Ba2ZnAl7 (P-4m2) by DFT-r2SCAN → avg. Im ε_inter for λ from 800 to 2500 nm 28
hexagonal ZrRhSn (#190) by DFT-r2SCAN → avg. Im ε_inter for λ from 800 to 2500 nm 22
tetragonal CrCo2GaC (#123) by DFT-r2SCAN → avg. Im ε_inter for λ from 800 to 2500 nm 21
hexagonal LaAuSi (#187) by DFT-r2SCAN → avg. Im ε_inter for λ from 800 to 2500 nm 28
orthorhombic ScMg3Rh3 (#65) by DFT-r2SCAN → avg. Im ε_inter for λ from 800 to 2500 nm 22
orthorhombic Sc5Pt4Si6 (#71) by DFT-r2SCAN → avg. Im ε_inter for λ from 800 to 2500 nm 22
orthorhombic Pd4AgGa (#65) by DFT-r2SCAN → avg. Im ε_inter for λ from 800 to 2500 nm 32
TiNiGe2 (P4/nmm) by DFT-r2SCAN → avg. Im ε_inter for λ from 800 to 2500 nm 39
ZrTiSnC (P63mc) by DFT-r2SCAN → avg. Im ε_inter for λ from 800 to 2500 nm 25
rhombohedral Hf3Ti4TaN8 (#166) by DFT-r2SCAN → avg. Im ε_inter for λ from 800 to 2500 nm 14
monoclinic CuTeSe4 (#13) by r2SCAN+rVV10 → avg. Im ε_inter for λ from 800 to 2500 nm 16
orthorhombic Ca2YGa8 (#71) by DFT-r2SCAN → avg. Im ε_inter for λ from 800 to 2500 nm 23
rhombohedral RhPd2Au (#166) by DFT-r2SCAN → avg. Im ε_inter for λ from 800 to 2500 nm 52
rhombohedral Y8As3PTe3 (#166) by r2SCAN+rVV10 → avg. Im ε_inter for λ from 800 to 2500 nm 12
Hf2FeRu (P4/mmm) by DFT-r2SCAN → avg. Im ε_inter for λ from 800 to 2500 nm 28
rhombohedral DyMo6S8 (#148) by DFT-r2SCAN → avg. Im ε_inter for λ from 800 to 2500 nm 3.0